adsorbate-free Al (111) facet, surface Al atom (bonded to 8 Al, and to Mo of the adsorbate; level with the adsorbate-free surface's top heavy atom; one of 2 alike) beside the adsorbed product of the step MoCl5 → MoCl4* + Cl*, coverage 0.91 per nm² | PBEsol ΔSCF on r2SCAN+rVV10 geometries (remark: its lab check passed, but had no case like this; the product may have lower forms) | core-level Al 2p3/2 binding energy (from the Fermi level, calibrated to one measured line): 72.58 eV | core-level Al 2p3/2 binding-energy shift (relative to the substrate's own line): -0.07 eV
reaction cod* + O* → cyclo[CH2CH2CHCHCH2CHCHCH]* + OH* on Cu(111), cod: 1,5-cyclooctadiene | r2SCAN+rVV10//rev-vdW-DF2 (remark: not checked against measurements) | reaction energy (each species adsorbed separately): -0.30 eV